Calculations on Cl adatom overlayer on Ru(0001) (1.02 nm² cell) with r2SCAN+rVV10//rev-vdW-DF2 yield an average formation energy per adsorbate with respect to Cl2 gas, 8.8 adsorbates/nm² of -2.44 eV, an average formation energy per adsorbate with respect to Cl2 gas, 10.8 adsorbates/nm² of -2.15 eV and an average formation energy per adsorbate with respect to Cl2 gas, 11.8 adsorbates/nm² of -2.06 eV. With rev-vdW-DF2, we obtain for HCOO adlayer on the Rh(111) surface (1.01 nm² cell) (remark: at best metastable in rev-vdW-DF2; a forced packing, past saturation) a ΔEf per adsorbate at θ = 10.9 nm⁻² (ref. H2O(g), CH4(g), H2(g)) of 2.22 eV and a ΔEf per adsorbate at θ = 11.9 nm⁻² (ref. H2O(g), CH4(g), H2(g)) of 2.63 eV.